compound & symmetry & functional & result \\
\hline
Mg4In3Bi2 & P-1 & r²SCAN+rVV10 & electron occupation of the 5s subshell per indium atom 1.6; normalized first moment of the occupied In 5s projected density of states about E$_{F}$ -5.07 eV; electron occupation of the 5p subshell per indium atom 2.4; normalized first moment of the occupied In 5p projected density of states about E$_{F}$ -3.14 eV; electron occupation of the 6s subshell per bismuth atom 1.9; normalized first moment of the occupied Bi 6s projected density of states about E$_{F}$ -11.10 eV \\
monoclinic CGa$_{3}$N$_{3}$Si & Pm, no. 6 & r²SCAN + SOC & valence-band spin-splitting energy 0.00 meV; conduction-band spin splitting 0.00 meV \\
orthorhombic Co$_{2}$Y$_{2}$Zn & Immm, no. 71 & r2SCAN & cell volume per atom 19 Å³/atom \\
tetragonal As$_{2}$GaNi$_{7}$Sb$_{2}$ & I4/mmm, no. 139 & r2SCAN & NN Ni–As separation 2.30 Å; NN Ni–Ga separation 2.51 Å; closest Ni–Ni contact distance 2.51 Å; NN Ni–Sb separation 2.58 Å \\
rhombohedral NaNbO$_{12}$P$_{3}$Sc & R3c, no. 161 & r2SCAN & electron occupation of the 2p subshell per oxygen atom 5.0; mean energy of the filled oxygen 2p states measured from the valence band edge -2.93 eV \\
cubic CoMnSb & Fm$\bar{3}$m, no. 225 & r2SCAN & local magnetic moment on Co 0.88 μ_B \\
monoclinic AmNa$_{2}$Se$_{3}$ & C2/m, no. 12 & r²SCAN+rVV10 & local magnetic moment on Am 5.70 μ_B \\
tetragonal CaCoGa$_{3}$ & I4mm, no. 107 & r2SCAN & ⟨q$_{Bader}$⟩(Ca) 1.39 e; ⟨q$_{Bader}$⟩(Co) -0.63 e; ⟨q$_{Bader}$⟩(Ga) -0.25 e \\